Simulation summary

MgSSeZn [R3m, #160], (11-20) facet, 6.0 Å film by MACE-MPA-0 (machine-learned potential) => surface energy 0.43 J/m2
Ga2Te2S [Cc] by PBE+D3(BJ) => formation energy -0.43 eV/atom
Cd6S3Se2Te [Cm, #8] by PBE => formation energy -0.60 eV/atom
CuSbSr [P63/mmc, #194], (11-20) facet, 6.7 Å film by PBEsol => mean distance to the nearest neighbour 2.739 Å, distance between the film's outermost nuclei 4.774 Å, shortest distance between two atoms 2.482 Å
Si7Ge [Cm], neutral Si-on-Ge antisite, 32-atom cell, Si-rich by r2SCAN => formation energy 0.15 eV
brookite titanium dioxide, (010) facet, 13.8 Å film by PBEsol => electron affinity 5.48 eV [measured: TiO2 (rutile, P42/mnm): electron affinity = 3.9 eV (approximate)]
As2BaCuRu [I-4m2, #119], (100) facet, 6.2 Å film by r2SCAN+rVV10 (remark: doubtful: it includes the strain energy of another functional's geometry) => surface energy 0.97 J/m2
CdTe2Zn [P3m1, #156], (11-20) facet, 9.0 Å film by SevenNet-l3i5 (machine-learned potential) => surface energy 0.14 J/m2